{"formula": "the gas-phase reaction Hf(CH3O)(MeCp)2(CH3) + cyclo[OSiH2OSiH2] → Hf(OSiH2OSiH2CH3)(CH3O)(MeCp)2", "case": "second reactant: a molecular model of a siloxane ring of two Si; surface modeled: silica", "xc": "transition-state theory with Eckart tunneling on ωB97M-V//ωB97X-D3(BJ)", "remark": "not checked against measurements", "log10 of the reaction probability per collision (100 °C, high-pressure limit)": -9.9, "log10 of the reaction probability per collision (200 °C, high-pressure limit)": -9.2, "log10 of the reaction probability per collision (300 °C, high-pressure limit)": -8.7, "log10 of the reaction probability per collision (400 °C, high-pressure limit)": -8.3}
{"formula": "gas-phase reaction HfI4 + Si(OCH3)(OSiH3)3 → Hf(CH3O)I3 + SiI(OSiH3)3", "case": "second reactant: a molecular model of a methoxy group; surface modeled: silica", "xc": "transition-state theory with Eckart tunneling on ωB97M-V//ωB97X-D3(BJ)", "remark": "not checked against measurements; another of the model's groups binds in the highest saddle, which may lie too low; overstated, as the saddle lies below the reactants", "log10 of the reaction probability per collision (100 °C, high-pressure limit)": -8.6, "log10 of the reaction probability per collision (200 °C, high-pressure limit)": -8.5, "log10 of the reaction probability per collision (300 °C, high-pressure limit)": -8.4, "log10 of the reaction probability per collision (400 °C, high-pressure limit)": -8.2}
{"formula": "the gas-phase protolysis WCl5 + (CH3)2NNH2 → W(CH3N(CH3)NH)Cl4 + HCl", "xc": "transition-state theory with Eckart tunneling on ωB97M-V//ωB97X-D3(BJ)", "remark": "this method missed its lab check on rates; overstated, as the saddle lies below the reactants; strong spin-orbit coupling is left out", "log10 of the reaction probability per collision (100 °C, high-pressure limit)": -1.6, "log10 of the reaction probability per collision (200 °C, high-pressure limit)": -2.6, "log10 of the reaction probability per collision (300 °C, high-pressure limit)": -3.2, "log10 of the reaction probability per collision (400 °C, high-pressure limit)": -3.5}
{"formula": "gas-phase silylation reaction ZrF4 + SiH4 → Zr(SiH3)F3 + HF", "xc": "transition-state theory with Eckart tunneling on ωB97M-V//ωB97X-D3(BJ)", "remark": "not checked against measurements", "log10 of the reaction probability per collision (100 °C, high-pressure limit)": -31.8, "log10 of the reaction probability per collision (200 °C, high-pressure limit)": -25.7, "log10 of the reaction probability per collision (300 °C, high-pressure limit)": -21.6, "log10 of the reaction probability per collision (400 °C, high-pressure limit)": -18.8}
{"formula": "the gas-phase abstraction RhH(CO)4 + CH3 → Rh(CO)4 + CH4", "xc": "transition-state theory with Eckart tunneling on ωB97M-V//ωB97X-D3(BJ)", "remark": "not checked against measurements; overstated, as the saddle lies below the reactants", "log10 of the reaction probability per collision (100 °C, high-pressure limit)": -3.5, "log10 of the reaction probability per collision (200 °C, high-pressure limit)": -3.4, "log10 of the reaction probability per collision (300 °C, high-pressure limit)": -3.4, "log10 of the reaction probability per collision (400 °C, high-pressure limit)": -3.4}
{"formula": "the gas-phase ligand exchange TiF4 + SiCl4 → TiClF3 + SiCl3F", "xc": "transition-state theory with Eckart tunneling on ωB97M-V//ωB97X-D3(BJ)", "remark": "not checked against measurements", "log10 of the reaction probability per collision (100 °C, high-pressure limit)": -15.6, "log10 of the reaction probability per collision (200 °C, high-pressure limit)": -13.3, "log10 of the reaction probability per collision (300 °C, high-pressure limit)": -11.8, "log10 of the reaction probability per collision (400 °C, high-pressure limit)": -10.7}
{"formula": "Mo(110) (clean surface)", "case": "reaction MeSH → CH3S* + H* (MeSH = methanethiol), supercell area 1.12 nm², p_gas = 10 Pa", "xc": "transition-state theory on optB88-vdW//r²SCAN+rVV10", "remark": "r2SCAN+rVV10 missed its lab check on sticking probabilities; an upper limit; no saddle was found", "log10 of the reaction probability per collision (250 °C)": 0.0}
{"formula": "gas-phase silylation reaction PtCl2(CO)2 + SiH4 → Pt(SiH3)Cl(CO)2 + HCl", "xc": "transition-state theory with Eckart tunneling on ωB97M-V//ωB97X-D3(BJ)", "remark": "not checked against measurements", "log10 of the reaction probability per collision (100 °C, high-pressure limit)": -18.8, "log10 of the reaction probability per collision (200 °C, high-pressure limit)": -15.7, "log10 of the reaction probability per collision (300 °C, high-pressure limit)": -13.6, "log10 of the reaction probability per collision (400 °C, high-pressure limit)": -12.1}
{"formula": "homogeneous gas reaction SiH4 + O → SiH3 + OH (abstraction by O)", "xc": "transition-state theory with Eckart tunneling on ωB97M-V//ωB97X-D3(BJ)", "remark": "a structure keeps a stray imaginary mode", "log10 of the reaction probability per collision (100 °C, high-pressure limit)": -2.2, "log10 of the reaction probability per collision (200 °C, high-pressure limit)": -2.0, "log10 of the reaction probability per collision (300 °C, high-pressure limit)": -1.9, "log10 of the reaction probability per collision (400 °C, high-pressure limit)": -1.8}
{"formula": "gas-phase ligand exchange Rh(acac)3 + AlH3 → RhH(acac)2 + AlH2(acac)", "case": "acac: acetylacetonate", "xc": "transition-state theory with Eckart tunneling on ωB97M-V//ωB97X-D3(BJ)", "remark": "not checked against measurements", "log10 of the reaction probability per collision (100 °C, high-pressure limit)": -9.2, "log10 of the reaction probability per collision (200 °C, high-pressure limit)": -8.1, "log10 of the reaction probability per collision (300 °C, high-pressure limit)": -7.3, "log10 of the reaction probability per collision (400 °C, high-pressure limit)": -6.7}
{"formula": "clean TiN(100) surface", "case": "reaction [C4H7O]* + MoCl5 → Cl* + [C4H7O]MoCl4* at a full inhibitor layer of butanal (bound by butanal → C4H7O* + ½ H2; 5.6 per nm²), supercell area 1.78 nm², p_gas = 10 Pa", "xc": "transition-state theory on r²SCAN+rVV10", "remark": "not checked against measurements; each molecule is taken to wait as the bound ion; from a constrained structure, not a true saddle; the top may be a constrained point on the way into the layer; with estimated vibrations", "log10 of the reaction probability per collision (400 °C)": -6.6}
{"formula": "gas-phase ligand-exchange reaction ReCl5 + Si2H6 → ReHCl4 + SiH3SiH2Cl", "xc": "transition-state theory with Eckart tunneling on ωB97M-V//ωB97X-D3(BJ)", "remark": "not checked against measurements; strong spin-orbit coupling is left out", "log10 of the reaction probability per collision (100 °C, high-pressure limit)": -10.5, "log10 of the reaction probability per collision (200 °C, high-pressure limit)": -9.4, "log10 of the reaction probability per collision (300 °C, high-pressure limit)": -8.6, "log10 of the reaction probability per collision (400 °C, high-pressure limit)": -8.1}